Calculated properties

| formula | system | method | remark | integrated s spin density within the atom's PAW sphere [electrons] | p-projected spin density integrated over the atomic PAW sphere [electrons] | d contribution to the atomic spin moment inside the PAW sphere [electrons] |
|---|---|---|---|---|---|---|
| a-InGaZnO₄ at a low density of 4.75 g/cm³ | In atom (neighbours O at 2.08, 2.20, 2.25 and 2.30 Å; nearest metal Ga at 2.91 Å; 2.83 Å from the defect) with the most spin in its sphere at an O vacancy holding one H (charge 0; as H on metal; the missing O was bonded to 1 In, 1 Ga and 1 Zn; nearest metals Zn at 1.7 Å, Ga at 1.9 Å, In at 2.8 Å, Ga at 3.2 Å and Zn at 3.7 Å) | DFT (r2SCAN) | a learned potential made the glass; it may ionize in a larger cell; this form is never the stable one in HSE06 | 0.135 | 0.057 | 0.008 |